{"formula": "heavily iodine-doped ZnO (P63mc, 2.78% of the oxygen replaced, 1.2×10²¹ dopant atoms/cm³)", "case": "periodically repeated neutral dopants, lattice constants fixed at the undoped r2SCAN values, no SOC", "xc": "LAK on r2SCAN geometries", "remark": "the same calculation in HSE06 missed its lab check", "computed Δ(E_C − E_V) on doping for the host-like band edges [eV]": 0.024}
{"formula": "ZB gallium arsenide", "case": "W in an interstitial position, uncharged", "xc": "HSE06", "remark": "from a small supercell, whose images affect the defect strongly", "isotropic on-site force constant of W [eV/Å²]": 12.0}
{"formula": "AlH2(Me-amd) adsorbed on Al-terminated RuAl(100)", "case": "Me-amd: N,N'-dimethylacetamidinate", "xc": "rev-vdW-DF2", "change in zero-point energy upon adsorption [eV]": 0.07, "adsorbate net charge from Bader charge analysis [e]": -0.50, "ΔΦ (after minus before adsorption) at one adsorbate per 1.07 nm² [eV]": -0.83, "ω_max of the adsorbate (harmonic) [cm⁻¹]": 3064}
{"formula": "gas-phase protolysis Mo(CH2CHCH2)Cp(CO)2 + N2H4 → Mo(NH2NH)Cp(CO)2 + CH3CHCH2", "xc": "r2SCAN-D4//ωB97X-D3(BJ)", "remark": "the same calculation in ωB97M-V missed its lab check on transition metals' reaction enthalpies", "Δ_rH(298 K) [kJ mol⁻¹]": 1.6}
{"formula": "3C-silver", "case": "vacancy-mediated Co diffusion on the Ag sublattice, path: the lowest for long-range travel", "xc": "RPBE", "migration energy barrier [eV]": 0.66}
{"formula": "amorphous oxide with a metal composition of In:Ga:Zn = 5:1:3", "case": "Zn atom (bonded to 4 O at 1.91 to 2.07 Å), melt-quench model no. 4, without defects", "xc": "r2SCAN", "remark": "such values missed their lab check; a learned potential made the glass", "nuclear quadrupole coupling constant C_Q of ⁶⁷Zn [MHz]": 17.8, "η_Q": 0.47}
{"formula": "bare (10-10) surface of wurtzite ZnO", "case": "etch step CH3Cl(g) → CH3 (on 1 O) + Cl (on 2 Zn) (CH3Cl breaking its C-Cl bond), 1.34 nm² surface cell", "xc": "HSE06-D3(BJ)//r2SCAN+rVV10", "computed thin-slab energy gap before the reaction step, taking surface states into account [eV]": 2.51, "HOMO level of the slab before the etch step (E_vac = 0) [eV]": -6.72, "LUMO level of the slab before the etch step (E_vac = 0) [eV]": -4.21, "computed transition-state bandgap of the thin slab with surface states [eV]": 2.53, "computed post-reaction thin-slab bandgap (products adsorbed, surface states included) [eV]": 2.49}
{"formula": "amorphous Si3N4 with surface densities of 4.3 NH2 and 4.3 NH per nm²", "case": "reaction [C11H19O2]* + RuO4 → [C11H19O2]O2RuO2* at a full inhibitor layer of 2,2,6,6-tetramethyl-3,5-heptanedione (enol) (bound by Hthd + NH2* → C11H19O2* + NH3; 1.7 per nm²), 1.16 nm² supercell", "xc": "HSE06-D3(BJ)//r2SCAN+rVV10", "remark": "not checked against measurements; its edge-sharing tetrahedra may be unusually reactive; one patch of a glass that a learned potential made; the slab has a lower form", "transition-state energy relative to the separated reactants [eV]": 0.53, "reaction energy from the separated reactants to the adsorbed products [eV]": -1.40}
{"formula": "Ru(0001) surface with a 1/4 ML p(2×2) oxygen adlayer in hcp hollow sites", "case": "Zr atom (bonded to 4 N, and to O and Ru of the surface) of intact adsorbed Zr(NMe2)4, coverage 0.99 × 10¹⁴ cm⁻²", "xc": "r2SCAN ΔSCF on r2SCAN+rVV10 geometries", "remark": "its lab check passed, but had no case like this; its calibration, in a metal, may not carry over; less sure for a transition metal in a compound", "Zr 3d5/2 BE (vs. E_F, one-point calibration to experiment) [eV]": 180.22}
{"formula": "H-passivated Si0.5Ge0.5(100)-2×1 surface with one H atom per dimer atom", "case": "band of the Ge-H stretch of GeH bonded to Ge and two Si (one mode per cell) at the reacting site after the step Si-H* + Hf(NMe2)4 → Si-Hf(NMe2)3* + HNMe2, cell area 1.2 nm²", "xc": "r2SCAN+rVV10", "remark": "not checked against measurements; this method's intensities are noisy on Si and Ge, and weak ones by twofold or more; one random arrangement of the alloy; the product may have lower forms", "infrared intensity I_⊥ (per cell, field perpendicular to the surface plane) [km/mol]": 20}
{"formula": "TlBi2", "sg": "P6/mmm", "case": "r2SCAN lattice parameters and atomic positions", "xc": "r2SCAN with spin–orbit coupling + Boltzmann transport with a constant mean free path", "remark": "the same calculation in r2SCAN missed its lab check; without dispersion, so weakly bound layers or chains may lie too far apart; the lattice has imaginary phonons at 295 K in one or more functionals; a component's sign depends on the scattering that is assumed", "low-field Hall coefficient R_0 for H ∥ a at T = 295 K [×10⁻¹⁰ m³/C]": -0.250, "low-field ordinary Hall coefficient R_H at 295 K for B ∥ c [×10⁻¹⁰ m³/C]": -4.59, "ordinary ⟨R_H⟩ (295 K, B → 0, orientation average) [×10⁻¹⁰ m³/C]": -1.70}
{"formula": "Mo2N (dimolybdenum nitride)", "sg": "I4_1/amd", "case": "vacancy-mediated migration of Ag, substituting for Mo, as a complex with a vacant Mo site", "xc": "PBEsol on r2SCAN geometries", "remark": "not checked against measurements; the host's order may not be its lowest; the perfect host can distort, which makes this less sure; activation energies built on it missed their lab check", "activation energy for migration in three dimensions [eV]": 3.48, "energy of the highest solute–vacancy exchange transition state above the lowest-energy solute–vacancy pair [eV]": 1.41}
{"formula": "W_Mo with an adjacent Se vacancy in freestanding single-layer 2H-MoSe2", "xc": "HSE06", "remark": "not checked against measurements", "formation energy when neutral (from bcc W, bcc Mo and solid Se) [eV]": 3.20}
{"formula": "a free-standing (112) film of 6 cation layers cut from anatase (I41/amd) TiO2", "case": "bare", "xc": "one-shot HSE06 on r2SCAN+rVV10 orbitals and geometries", "remark": "not checked against measurements; these methods wrongly put other TiO2 phases below rutile", "total energy referenced to the bulk rutile structure (space group P42/mnm) [meV per cation]": 169.9, "bulk energy of the corresponding polymorph with respect to rutile (P42/mnm) [meV per cation]": -90.5}
{"formula": "aqueous-phase H3O⁺-promoted hydrolysis of the Si–N linkage in a Si(OSiH3)3-NHSiH3 cluster representing silicon oxynitride", "case": "associative pathway, 3 additional explicit waters, etchant concentration 1 mol/L", "xc": "ωB97M-V/SMD//B3LYP-D4", "remark": "this method missed its lab check; ωB97M-V's Si-N barriers are far below those from measured etch rates", "Gibbs free energy barrier at 25 °C (largest rise from the reactants or any preceding minimum) [kJ mol⁻¹]": 53.1, "log₁₀(k_TST/s⁻¹) per bond (25 °C, [etchant] = 1 M)": 3.5, "base-10 logarithm of the second-order rate constant per bond in L/(mol·s) from the Eyring equation at 25 °C and infinite dilution": 3.5}
{"formula": "ZnF2(110) with a single ZnF2 unit added", "case": "reaction Zn* + 2 F* + Sn(acac)2(g) → ZnF(acac)(g) + SnF(acac)(g) at the added Zn atom (originally bonded to 5 F), 1.65 nm² surface cell", "xc": "HSE06-D3(BJ)//r2SCAN+rVV10", "remark": "r2SCAN+rVV10 missed its lab check on which materials etch", "ΔE_rxn per atom removed (overall reaction) [eV]": 1.37}
{"formula": "Al(N(CH3)3)* decomposition to Al* and N(CH3)3* on aluminum-terminated Al3Ti(110)", "xc": "RPBE//rev-vdW-DF2", "activation energy from the adsorbed reactant [eV]": 0.36}
{"formula": "bromellite (beryllium oxide)", "case": "O-site N, charge state -1, free-carrier scattering neglected, directionally averaged", "xc": "r2SCAN + T-matrix and Boltzmann transport", "remark": "this method missed its lab check on dopants that give free carriers; the defect's scattering is probably a little low; the change in the bonds probably reaches beyond the atoms calculated", "lattice contribution to the thermal conductivity at room temperature with 1 × 10¹⁷ defects per cm³ [W/m·K]": 354, "phonon thermal conductivity at room temperature and a defect density of 1 × 10¹⁸ cm⁻³ [W/m·K]": 353, "κ_lat(300 K) at a defect concentration of 1×10¹⁹ cm⁻³ [W/m·K]": 346, "phononic thermal conductivity at room temperature with 1 × 10²⁰ defects per cubic centimeter [W/m·K]": 298, "phonon thermal conductivity at room temperature and a defect density of 1 × 10²¹ cm⁻³ [W/m·K]": 177}
{"formula": "transition state of the gas-phase abstraction CuI + H → Cu + HI", "case": "on the doublet surface", "xc": "ωB97X-D3(BJ)", "absolute frequency of the imaginary mode [cm⁻¹]": 52, "copper–hydrogen interatomic distance for the additional bond joining the reactants [Å]": 1.76, "Mayer bond order of the additional Cu–H bond between the two reactants": 0.27, "sum of Hirshfeld charges on the atoms of the first reactant [e]": 0.02, "net spin population on the first reactant fragment": 0.96}
{"formula": "2H-phase WS2 (P63/mmc) with 2% V-for-W substitution (dopant concentration 3.7×10²⁰ cm⁻³)", "case": "bulk layered structure, periodically repeated neutral impurities, r2SCAN+rVV10 lattice of the pure host, spin-orbit coupling not included", "xc": "r2SCAN on r2SCAN+rVV10 geometries", "remark": "the same calculation in HSE06 missed its lab check", "m_opt,c of the pristine host under rigid-band hole doping to the same carrier concentration [m_e]": 0.788, "optical mass m*_opt normal to c (undoped host, rigid bands, same hole concentration) [m_e]": 0.679}
{"formula": "bare Mo(110) surface", "case": "Cl atom (bonded to Al, and to 2 Mo of the surface) of intact adsorbed AlCl3, coverage 0.89 × 10¹⁴ cm⁻²", "xc": "PBEsol ΔSCF on r2SCAN+rVV10 geometries", "remark": "its lab check passed, but had no case like this; at best metastable, as a reacted form is lower", "Cl 2p3/2 BE (vs. E_F, one-point calibration to experiment) [eV]": 199.35}
{"formula": "Al3Y", "sg": "P6_3/mmc", "case": "Al-rich by 0.2 at.%", "xc": "PBEsol + transition-state theory with r2SCAN vibrations", "remark": "the same calculation in r2SCAN missed its lab check on diffusion in compounds; a lower path may exist", "activation energy for net-transport (non-tracer) diffusion of Y in the basal plane at 300 °C [eV]": 3.63, "log10 of the mass-transport (not tracer) diffusion coefficient of Y in cm²/s at 100 °C in the basal plane": -51.4, "log10 of the mass-transport (not tracer) diffusion coefficient of Y in cm²/s at 300 °C in the basal plane": -34.3, "log10 of the mass-transport (not tracer) diffusion coefficient of Y in cm²/s at 400 °C in the basal plane": -29.5}
{"formula": "rhombohedral LaAlO3", "sg": "R-3c", "case": "N on O's site next to a vacancy of La, charge +2, C1 symmetry", "xc": "HSE06 at r2SCAN's lattice", "remark": "the structure may be metastable in r2SCAN; further local modes may be missing", "average N–O bond length over 2 bonds to the defect N [Å]": 1.263}
{"formula": "freestanding (111)-oriented ZrO2 thin film 5 cation layers thick, cut from the ferroelectric orthorhombic Pca2_1 phase", "case": "polar c axis, 1 × (3 O → 2 N) per 46 Å² cell on each surface", "xc": "r2SCAN+rVV10", "remark": "not checked against measurements; it may have no barrier to the lower form; only metastable; the k-mesh can miss a band edge", "ionization energy at the positive polar face [eV]": 6.30, "ionization potential of the negatively polarized surface [eV]": 6.13, "EA of the positively polarized surface [eV]": 2.75, "EA of the negatively polarized surface [eV]": 2.58, "computed electronic band gap (counting any surface states) [eV]": 3.5}